Q: What does HSE06 give for a (1 1 0)-oriented surface of In2SSe (Pmn21) (d_slab = 11.4 Å)?
A: The specific surface energy is 0.65 J/m2.

Q: What does HISS give for a (11-20)-oriented surface of ThSi2 (thorium disilicide) (P6/mmm) (d_slab = 12.3 Å) (remark: doubtful: it includes the strain energy of another functional's geometry)?
A: The specific surface energy is 0.93 J/m2.

Task: estimate the r2SCAN result for a (1 0 0)-oriented surface of Se6TlU2 (Immm) (d_slab = 3.9 Å).
Answer: specific surface energy 0.59 J/m2

Q: What does HSE06 give for a (0 0 1)-oriented surface of Ag4Zr (Immm) (d_slab = 14.5 Å) (remark: doubtful: it includes the strain energy of another functional's geometry)?
A: The specific surface energy is 0.78 J/m2.

Q: What does r2SCAN give for a (0 1 0)-oriented surface of HgSe2Tl2 (Pbam) (d_slab = 11.4 Å)?
A: The specific surface energy is 0.25 J/m2.

Q: What does HSE06 give for the (100) surface of Rb2PdN2O4Cl2 (Cmce) (7.6 Å film)?
A: The specific surface energy is 0.12 J/m2.

Q: What does HSE03 give for a (1 0 0)-oriented surface of BaMnP (P4/nmm) (d_slab = 5.7 Å) (remark: doubtful: it includes the strain energy of another functional's geometry)?
A: The specific surface energy is 0.72 J/m2.

Q: What does r2SCAN give for a (11-20)-oriented surface of Co3Ni3Ru (R3m) (d_slab = 6.3 Å)?
A: The specific surface energy is 2.41 J/m2.

Q: What does BEEF-vdW give for a (0 1 0)-oriented surface of RuSiTa (Pnma) (d_slab = 5.8 Å) (remark: doubtful: it includes the strain energy of another functional's geometry)?
A: The specific surface energy is 2.90 J/m2.

Q: What does HSE06 give for a (10-10)-oriented surface of F6MgPd (R-3) (d_slab = 5.8 Å) (remark: doubtful: it includes the strain energy of another functional's geometry)?
A: The specific surface energy is 1.20 J/m2.

Q: What does HISS give for a (1 1 0)-oriented surface of Cs2Pd3S4 (Fmmm) (d_slab = 10.8 Å) (remark: doubtful: it includes the strain energy of another functional's geometry)?
A: The specific surface energy is 0.93 J/m2.

Task: estimate the PBEsol result for a (1 1 0)-oriented surface of AuCa3Pd2 (P4/mmm) (d_slab = 7.4 Å).
Answer: specific surface energy 0.78 J/m2